DFT results

Crystal  System  Functional  Remark  Result
wurtzite CoO(0001) with 5.7 bridging OH per nm² (a model of cobalt's native oxide), carrying the product of MoO2Cl2 → MoO2Cl* + Cl*  H2 adsorbed, 1.40 nm² cell  rev-vdW-DF2//r2SCAN+rVV10  not checked against measurements; this method nearly closes the oxide's gap  molecular adsorption energy (negative if bound) -0.06 eV
amorphous SiO2 surface bearing 4.1 OH groups per nm²  reaction O-H* + RuCpEt(CO)2 → O-RuEt(CO)2* + CpH (RuCpEt(CO)2 = dicarbonyl(cyclopentadienyl)(ethyl)ruthenium) at a full inhibitor layer of bis(dimethylamino)dimethylsilane (bound by SiMe2(NMe2)2 + H* → SiC4H12N* + C2H7N; 2.1 per nm²), less one molecule per cell,, 1.45 nm² periodic slab, gas held at 10 Pa  transition-state theory on r2SCAN+rVV10  not checked against measurements; one patch of a glass that a learned potential made; the reference layer relaxed to a lower form; the slab has a lower form; with estimated vibrations  log10 of the net rate per site in s⁻¹, ignoring competing reactions (150 °C) -17.6; log10 of the net rate per site in s⁻¹, ignoring competing reactions (250 °C) -14.6; log10 of the net rate per site in s⁻¹, ignoring competing reactions (350 °C) -12.6
bare W(110)  reaction AlMe2(OiPr) → AlC4H10O* + CH3* (AlMe2(OiPr) = isopropoxodimethylaluminium) at a full inhibitor layer of butanethiol (bound by BuSH → C4H9S* + ½ H2; 6.1 per nm²), 1.48 nm² cell  rev-vdW-DF2//r2SCAN+rVV10  not checked against measurements; the inhibitors move aside, over an unknown barrier; the top may be a constrained point on the way into the layer  transition-state energy (relative to the separated reactants) 3.34 eV; shift of the transition-state energy by the inhibitor (inhibited less uninhibited surface, each at its best site) 5.90 eV
amorphous HfO2 with 6.7 OH per nm², carrying the product of O-H* + WF6 → O-WF5* + HF  reaction WF5* + H2 → WHF4* + HF, 1.19 nm² cell, gas at 10 Pa  transition-state theory on ωB97M-V//r2SCAN+rVV10  not checked against measurements; one patch of a glass that a learned potential made; the precursor's own reaction is doubtful  Arrhenius activation energy of the reaction from the adsorbed state (250 °C) 1.74 eV; log10 of the rate constant of the reaction from the adsorbed state in s⁻¹ (250 °C) -6.2; log10 of the reverse rate constant in s⁻¹ (250 °C) -0.5; log10 of the reaction probability per collision (250 °C) -19.1
clean (0001) surface of ruthenium  reaction Ru(EtCp)2 → C14H17Ru* + H* (by C-H scission; Ru(EtCp)2 = bis(ethylcyclopentadienyl)ruthenium) at a full inhibitor layer of pinacolborane (bound by HBpin → BC6H12O2* + ½ H2; 2.5 per nm²), 1.57 nm² periodic slab, gas held at 10 Pa  transition-state theory on optB88-vdW//r2SCAN+rVV10  not checked against measurements; with estimated vibrations  Arrhenius activation energy of the reaction from the adsorbed state (250 °C) 1.71 eV; log10 of the rate constant of the reaction from the adsorbed state in s⁻¹ (250 °C) -3.6; log10 of the reverse rate constant in s⁻¹ (250 °C) 7.2; log10 of the reaction probability per collision (250 °C) -15.2
clean (100)-oriented TiN surface  reaction [CH3O3S]* + MoO2Cl2 → Cl* + [CH3O3S]MoO2Cl* at a full inhibitor layer of methanesulfonic acid (bound by MeSO3H → CH3SO3* + ½ H2; 5.6 per nm²), 1.78 nm² periodic slab, gas held at 10 Pa  transition-state theory on rev-vdW-DF2//r2SCAN+rVV10  not checked against measurements; from a constrained structure, not a true saddle; with estimated vibrations  log10 of the reaction probability per collision (400 °C) -38.9
clean (111) surface of copper  MoO2Cl2 adsorbed on a full inhibitor layer of butanethiol (bound by BuSH → C4H9S* + ½ H2; 6.1 per nm²), less one molecule per cell,, 1.48 nm² supercell  transition-state theory on rev-vdW-DF2//r2SCAN+rVV10  not checked against measurements; the inhibitors move aside, over an unknown barrier; with estimated vibrations  log10 of the rate constant of molecular desorption in s⁻¹ (400 °C) 12.1; log10 of the rate constant of molecular desorption in s⁻¹ (550 °C) 13.0
Si(100)-(2×1), with one H on each dimer atom, carrying the product of Mo(cht)(CO)3 → Mo(cht)(CO)2* + CO  H2 adsorbed, 1.18 nm² periodic slab, gas held at 10 Pa  transition-state theory on HSE06-D3(BJ)//r2SCAN+rVV10  not checked against measurements  log10 of the equilibrium fractional coverage by the intact molecule, ignoring reactions (250 °C) -7.1
hydroxylated hexagonal La2O3(0001) slab with a surface OH concentration of 10.0 nm⁻²  reaction O-H* + Hf(NMe2)4 → O-Hf(NMe2)3* + HNMe2 (Hf(NMe2)4 = tetrakis(dimethylamido)hafnium) at a full inhibitor layer of butanethiol (bound by BuSH + OH* → C4H9S* + H2O; 5.8 per nm²), 1.20 nm² periodic slab, gas held at 10 Pa  transition-state theory on HSE06-D3(BJ)//r2SCAN+rVV10  not checked against measurements; from a constrained structure, not a true saddle; the final products' energy is unknown; the slab has a lower form; the surface has many forms, and lower ones may exist; with estimated vibrations  log10 of the net rate per site in s⁻¹, ignoring competing reactions (150 °C) -125.1; log10 of the net rate per site in s⁻¹, ignoring competing reactions (250 °C) -102.8; log10 of the net rate per site in s⁻¹, ignoring competing reactions (350 °C) -87.6
a-Si3N4 with 4.3 NH2/nm² and 4.3 NH/nm²  reaction N-H* + Ir(acac)3 → N-Ir(acac)2* + Hacac (Ir(acac)3 = tris(acetylacetonato)iridium), 2.33 nm² supercell  ωB97M-V//r2SCAN+rVV10  not checked against measurements; its edge-sharing tetrahedra may be unusually reactive; one patch of a glass that a learned potential made; the slab has a lower form  reaction energy (from the separated reactants to the adsorbed products) -0.36 eV; reaction energy (from the separated reactants to the separated products) 1.13 eV; desorption energy of the gaseous product 1.50 eV
hydroxylated wurtzite ZnO(0001) (5.6 bridging OH/nm²)  reaction [C6H6N]* + MoO2Cl2 → Cl* + [C6H6N]MoO2Cl at a full inhibitor layer of aniline (bound by aniline + OH* → C6H6N* + H2O; 4.9 per nm²), 1.44 nm² supercell  r2SCAN+rVV10  not checked against measurements; in the adsorbed product the ligand only bridges to the surface; other bonds change too; the polar slab has an unscreened field  reaction energy (from the separated reactants to the adsorbed products) -0.40 eV